{"formula": "Mo(110) (clean) vs. a-Al2O3 (7.2 OH nm⁻²)", "case": "initial uptake of trimethylgallium after the inhibitor aniline (100 Pa; a full layer wherever it stays), precursor pressure of 10 Pa", "xc": "transition-state theory on rev-vdW-DF2//r²SCAN+rVV10 (no better than guessing on published processes)", "remark": "this method missed its lab check on sticking probabilities; first steps on ideal surfaces, not a film's selectivity; one patch of a glass that a learned potential made; the slab has a lower form; this approach missed its lab check on selectivity", "orders of magnitude by which uptake on Mo(110) is faster than on Al2O3 at 150 °C": -16.4, "orders of magnitude by which uptake on Mo(110) is faster than on Al2O3 at 250 °C": -14.3, "orders of magnitude by which uptake on Mo(110) is faster than on Al2O3 at 350 °C": -12.5}